According to DFT-PBEsol, Ir self-interstitial migration along the CsCl-type IrAl Σ3[1$\bar{1}$0](111) STGB (remark: not checked against measurements) has a migration barrier (along [1-10]) of 2.82 eV, a migration barrier (along [11-2]) of 2.82 eV, a migration barrier in the easiest direction minus the bulk's of 2.20 eV and a migration barrier in the easiest direction minus the bulk's, plus the segregation energy of -6.33 eV.
At the r2SCAN+rVV10 level, the band of the rock of CH3 bonded to Si (the highest in wavenumber of 3 such; 3 modes per cell) at the reacting site after the step O-H* + SiMe3Cl → O-SiMe3* + HCl on hydroxylated ($\bar{1}$11) surface of monoclinic HfO$_{2}$ with 2.3 terminal OH/nm² and 2.3 bridging OH/nm² (1.3 nm² surface cell) (remark: such values missed their lab check in r2SCAN+rVV10; the product may have lower forms) shows a harmonic wavenumber (intensity-weighted mean) of 854 cm-1 and a harmonic wavenumber with D in place of H of 732 cm-1.
According to DFT (r2SCAN), ZnO in the flat-layer P6_3/mmc-type hexagonal structure (planarity imposed), 41.7% of cation sites occupied by Cd (relaxed lattice parameters and positions (zero stress), one Zn$_{28}$Cd$_{20}$O$_{48}$ SQS, no configurational averaging) (remark: the same calculation in HSE06 missed its lab check) has a calculated band gap (counting any defect levels) of 0.72 eV.
According to B3LYP-D4/C-PCM, the intermediate in the aqueous cleavage of the Sn-N bond of Sn(OH)3-NHSn(OH)3 (a cluster model of the oxidised surface of a nitride of Sn) by H2O2 (keeping its O-O bond) (3 further explicit waters, etchant at 1 mol/L, a path on which the metal first binds the new group; at this point: with the bond whole and a new group other than water on the metal) has a Sn-N distance (bond to the leaving group) of 2.252 Å.
According to HSE06 on r2SCAN geometries, an In atom (neighbours O at 2.06, 2.10, 2.18, 2.23, 2.32 and 2.33 Å; nearest metal Ga at 2.98 Å; 5.95 Å from the defect) at an O vacancy (charge +1; the missing O was bonded to 4 Ga; nearest metals Ga at 1.9 Å, Ga at 2.3 Å, Ga at 2.3 Å, Ga at 2.4 Å and Ga at 3.2 Å) in amorphous indium gallium oxide with an atomic In:Ga ratio of 1:2 (remark: not checked against measurements; a learned potential made the glass; this method's Ga and In couplings were 30 to 70% too small in two measured radicals; the isotropic part lacks core polarization; this form is never the stable one in HSE06) has an isotropic ¹¹⁵In hyperfine coupling of 17.0 MHz, a principal ¹¹⁵In hyperfine value (smallest in size) of 14.3 MHz, a principal ¹¹⁵In hyperfine value (middle in size) of 14.9 MHz and a principal ¹¹⁵In hyperfine value (largest in size) of 21.8 MHz.
At the rev-vdW-DF2 level, the reaction RhH(PF3)4* → RhH(PF3)3* + PF3* on Rh(111) (remark: this method puts whole depositions too far uphill; an adsorbed state has a lower form, perhaps behind a barrier) shows a reaction energy (each species adsorbed separately) of -2.45 eV.
At the DFT (r2SCAN) level, an As dangling bond (backed by one As, one Ga and one In) with added F near the interface of Al2O3 on As-terminated In0.5Ga0.5As(001) (0.9 Å deep in In$_{0.5}$Ga$_{0.5}$As, interface 1, top As-terminated In$_{0.5}$Ga$_{0.5}$As(001)/Al$_{2}$O$_{3}$ interface) (remark: one site in one model; the site was built around H, so may be tight; a lower structure may be missing; the passivant doesn't stay bonded at the defect; the defect moves or rebonds away from this site; not checked against measurements) shows a binding energy (positive if bound) relative to a free F atom (charge -1 before and after) of 5.40 eV, a binding energy (positive if bound) relative to a free F atom (Fermi level at the VBM of In0.5Ga0.5As) of 5.40 eV, a binding energy (positive if bound) relative to a free F atom (Fermi level at mid-gap of In0.5Ga0.5As) of 5.40 eV and a binding energy (positive if bound) relative to a free F atom (Fermi level at the CBM of In0.5Ga0.5As) of 5.46 eV.
According to DFT (r2SCAN), the Al$_{\mathrm{Y}}$–Zr$_{\mathrm{Y}}$ pair in cubic yttrium(III) oxide in Ia$\bar{3}$ (charge -1, C1 symmetry, atom: the defect's Al, with 3 O and 2 Y as neighbours) (remark: the structure may be metastable in r2SCAN) has a single-atom (Einstein) wavenumber (stiffest axis, with all other atoms held) of 441 cm-1, a single-atom (Einstein) wavenumber (middle axis, with all other atoms held) of 436 cm-1 and a single-atom (Einstein) wavenumber (softest axis, with all other atoms held) of 345 cm-1.
According to r2SCAN+rVV10, rutile TiO2 with 1 Sn for Ti in 16 formula units (stress-free) (remark: not checked against measurements) has an energy relative to 0.937 rutile TiO2 + 0.063 rutile SnO2 of 20.3 meV per formula unit.
According to PBE0-D3(BJ), the gas-phase reaction Ru(CO)4(CNMe) → Ru(CO)3(CNMe) + CO (CNMe: methyl isocyanide) (remark: this method missed its lab check) has a bond dissociation enthalpy at 298 K of 141.2 kJ/mol and a reaction entropy at 298 K and 1 bar of 163 J/(mol K).
At the transition-state theory on rev-vdW-DF2//r2SCAN+rVV10 level, the reaction Hf(OtBu)4 → Hf(OtBu)3* + OtBu* (Hf(OtBu)4 = tetrakis(tert-butoxo)hafnium) at a full inhibitor layer of butanal (bound by butanal → C4H7O* + ½ H2; 4.0 per nm²), less one molecule per cell, on W(110) (clean surface) (in-plane cell area 1.48 nm², pressure of the gas 10 Pa) (remark: not checked against measurements; from a constrained structure, not a true saddle; with estimated vibrations) shows a log10 of the net rate per site in s⁻¹, ignoring competing reactions (150 °C) of -33.7, a log10 of the net rate per site in s⁻¹, ignoring competing reactions (250 °C) of -28.7 and a log10 of the net rate per site in s⁻¹, ignoring competing reactions (350 °C) of -25.3.
At the r2SCAN+rVV10 level, HBr adsorbed on a bare NiSi(010) slab, Pnma convention with the shortest lattice constant along b (non-dissociative adsorption, θ = 0.89 nm⁻²) (remark: not checked against measurements; the thin slab distorts; the surface is metastable, as it has a lower form; at best metastable, as a reacted form is lower in r2SCAN+rVV10) shows an adsorption energy (negative if bound) of -0.43 eV.
At the dielectric-dependent range-separated hybrid r2SCAN level, adsorbed S atom (S_ad) on free-standing monolayer 1T-SnS$_{2}$ shows a most stable charge with Fermi level in mid gap of 0.00 e, a highest stable charge of 2 e and a lowest stable charge of 0.00 e.
According to DFT (r2SCAN), an O atom (bonded to 1 In and 3 Zn; 3.05 Å from the defect) at interstitial H (charge -1; as a hydroxyl; nearest metals In at 2.5 Å, Zn at 2.7 Å, Zn at 2.7 Å, Zn at 2.7 Å and Zn at 2.7 Å) in a-InGaZnO (In:Ga:Zn = 1:1:4) (remark: such values missed their lab check; a learned potential made the glass; metals trap two of the electrons, and in HSE06 such forms are almost never as stable as charge +1; includes a lasting rearrangement of the glass) has a quadrupole coupling C_Q of ¹⁷O of 3.74 MHz and a field-gradient asymmetry η of 0.68.
At the DFT (r2SCAN) level, Al$_{\mathrm{In}}$ in bixbyite indium sesquioxide in Ia$\bar{3}$ (In site with 6 O ligands, mean bond length 2.19 Å, net spin moment 1 μB when the charge is +1 and 0 μB when it is 0, metastable geometry at charge 0) (remark: from an extrapolated curve; such barriers missed their lab check, and real ones can be far lower) shows a Marcus capture barrier (electron capture at charge +1) of 0.20 eV.
At the CCSD(T)//ωB97X-D3(BJ) level, the SF$_{5}$ + Cl⁻ channel of DEA to gaseous SF$_{5}$Cl (remark: not checked against measurements) shows a thermochemical threshold energy at 0 K of -1.00 eV.
According to HSE06-D3(BJ)//r2SCAN+rVV10, the reaction O-[C6H15Si]* + Hf(NMe2)4 → O-Hf(NMe2)3* + [C6H15Si]NMe2 (Hf(NMe2)4 = tetrakis(dimethylamido)hafnium) at a full inhibitor layer of butyl(dimethylamino)dimethylsilane (bound by SiMe2(nBu)(NMe2) + H* → SiC6H15* + C2H7N; 2.1 per nm²) on amorphous SiO$_{2}$ surface bearing 4.1 OH groups per nm² (surface cell area 1.45 nm²) (remark: not checked against measurements; one patch of a glass that a learned potential made; the separated products may be too high; the slab has a lower form) has a reaction energy (from the separated reactants to the separated products) of 0.33 eV.
According to r2SCAN with semicore states, an O atom (bonded to 2 In, 1 Ga and 1 Zn at 1.97 to 2.23 Å) in a-InGaZnO (In:Ga:Zn = 4:2:3) (pristine, quenched model 2) (remark: such values missed their lab check; a learned potential made the glass) has a quadrupole coupling C_Q of ¹⁷O of -3.35 MHz.
According to hybrid DFT (HSE06), N$_{\mathrm{i}}$ in boron nitride in F$\bar{4}$3m (0 charge state, total spin 1/2, near-D$_{2}$ geometry) has a net spin on all the B atoms of 0.09 electrons and a net spin on all the N atoms of 0.91 electrons.
At the DD-r2SCAN level, C on N's site next to Ge on Al's site in wurtzite AlN in P63mc (in its lowest form at each charge) (remark: not checked against measurements) shows a relaxation volume (charge -2, Fermi level at the valence band top) of 12.3 Å³, a relaxation volume (charge -2, Fermi level at the conduction band bottom) of -1.7 Å³, a slope of the formation energy with tensile biaxial strain in the (001) plane (charge -2, Fermi level at the valence band top) of -356 meV/%, a slope of the formation energy with tensile strain under uniaxial stress along [100] (charge -2, Fermi level at the valence band top, minimum over orientations) of -140 meV/% and a slope of the formation energy with tensile strain under uniaxial stress along [100] (charge -2, Fermi level at the valence band top, maximum over orientations) of -120 meV/%.
According to DFT (r2SCAN), an O atom (bonded to 1 In, 1 Ga and 2 Zn at 1.91 to 2.17 Å) in low-density amorphous structure of InGaZnO$_{4}$ at 4.75 grams per cubic centimetre (pristine, quenched model 4) (remark: such values missed their lab check; a learned potential made the glass) has a quadrupole coupling C_Q of ¹⁷O of 3.30 MHz and a field-gradient asymmetry η of 0.45.
At the scalar-relativistic LDA level, an isolated neutral Si–K atom pair (lowest state found, referenced to the free atoms) (remark: not checked against measurements) shows an interaction energy (0.15 Å apart) of 9523.8 eV, an interaction energy (0.2 Å apart) of 5472.6 eV, an interaction energy (0.25 Å apart) of 3442.8 eV, an interaction energy (0.3 Å apart) of 2345.1 eV, an interaction energy (0.35 Å apart) of 1695.8 eV and an interaction energy (0.4 Å apart) of 1212.2 eV.
At the RPBE//rev-vdW-DF2 level, the reaction HCl* → Cl* + H* on Si-terminated TiSi(210) (axes b < c < a) (remark: not checked against measurements) shows a reaction energy (each species adsorbed separately) of -1.12 eV.
At the r2SCAN with HSE06 band edges level, Ti on Hf's site in HfZrO4 in Cmmm (remark: this method missed its lab check on levels) shows a zero phonon line (hole capture at charge -1) of 3.82 eV, a relaxation energy (hole capture at charge -1) of 0.95 eV, a mean phonon energy (hole capture at charge -1) of 75 meV, a lower bound on the Huang Rhys factor (hole capture at charge -1) of 12.6, a classical barrier to nonradiative capture (hole capture at charge -1) of 2.18 eV and an emission width at 300 K (hole capture at charge -1) of 0.66 eV.
At the scalar-relativistic Hartree-Fock level, an isolated pair of neutral H and Nb atoms (lowest electronic state found, relative to the separate atoms) (remark: not checked against measurements) shows an interaction energy (0.05 Å apart) of 7834.1 eV, an interaction energy (0.07 Å apart) of 4905.8 eV, an interaction energy (0.1 Å apart) of 2875.5 eV, an interaction energy (0.125 Å apart) of 1997.9 eV, an interaction energy (0.15 Å apart) of 1450.7 eV and an interaction energy (0.2 Å apart) of 843.1 eV.
At the rev-vdW-DF2 level, the reaction CH2CCH* → CH2C* + CH* on Si/Ti-terminated C54-TiSi2(131) (axes a < b < c) (remark: a much lower path may exist) shows a C-C distance in the transition state (breaking bond) of 1.79 Å, a magnitude of the transition state's imaginary frequency (rigid slab) of 231 cm-1, a net Bader charge on the adsorbate in the transition state of -2.26 e and a zero-point correction to the forward barrier of -0.06 eV.
At the RPBE//rev-vdW-DF2 level, the reaction Ru(C2H5)Cp(CO)2* → RuCp(CO)2* + C2H5* on Ru(0001) precovered with 1.9 (Cp) per nm² (supercell area of 1.59 nm²) shows an energy of the transition state relative to the gas-phase reactant of 1.15 eV and an energy of the transition state less that on the clean surface, both relative to the gas of 0.84 eV.
At the B2GP-PLYP-D3(BJ)//ωB97X-D3(BJ) level, dissociative ionization of gaseous AlFCl into AlCl + F⁺ + 2 e⁻ by electron impact (remark: not checked against measurements) shows a thermochemical threshold energy at 0 K of 22.01 eV.
According to transition-state theory on ωB97M-V//r2SCAN+rVV10, the reaction O-H* + MoOCl4 → O-MoCl4(OH)* on amorphous Ta2O5 with 4.7 OH per nm² (1.27 nm² cell, gas at 10 Pa) (remark: r2SCAN+rVV10 missed its lab check on sticking probabilities; includes a surface proton's move; one patch of a glass that a learned potential made; the product can fall back, so it assumes a further step that takes 1 s; the slab has a lower form; with estimated vibrations) has a log10 of the net rate per site in s⁻¹, ignoring competing reactions (150 °C) of -11.5, a log10 of the net rate per site in s⁻¹, ignoring competing reactions (250 °C) of -9.4, a log10 of the net rate per site in s⁻¹, ignoring competing reactions (350 °C) of -8.9 and a log10 of the net rate per site in s⁻¹, ignoring competing reactions (450 °C) of -9.5.
At the transition-state theory on PBE0-D3(BJ) level, the gas-phase reaction ZrCl3(OiPr) → ZrCl3(OH) + propene (remark: not checked against measurements) shows a log10 of the high-pressure rate constant in s⁻¹ (200 °C) of -11.5, a log10 of the high-pressure rate constant in s⁻¹ (300 °C) of -7.1 and a log10 of the high-pressure rate constant in s⁻¹ (400 °C) of -4.0.
According to ωB97M-V/SMD//B3LYP-D4, the SiF$_{3}$-OSi(OH)$_{3}$ + HF$_{2}$⁻ + NH$_{4}$⁺ reaction (aqueous, Si-O cleavage, SiO$_{2}$ cluster model) (associative mechanism, 3 additional explicit waters, preformed etchant complex at 1 mol/L) (remark: this method missed its lab check) has an electronic energy of the third intermediate relative to the separated reactants (adduct) of -125.7 kJ/mol, an electronic energy of the fourth transition state relative to the separated reactants (Si-O breaks) of -108.5 kJ/mol and an electronic energy of the product complex relative to the separated reactants of -109.8 kJ/mol.
According to DD-PBE0 on HSE06 geometries, Cd$_{\mathrm{Si}}$ in diamond cubic silicon (charge 0, spin 1, about C3v symmetry, nucleus: Si with 4 Si at 2.31 to 2.36 Å, 2.31 Å from the atom with the most spin, mean of 3 alike) (remark: the ground state is unsure) has a net spin on the atom (in its Voronoi cell) of 0.012 electrons.